{"formula": "C5H4ClGeNOS", "sg": "P21/c, #14", "xc": "r2SCAN+rVV10", "E above hull [meV atom⁻¹]": 391, "cohesive energy of the solid [eV per atom]": 4.73, "mass density [g/cm³]": 2.10}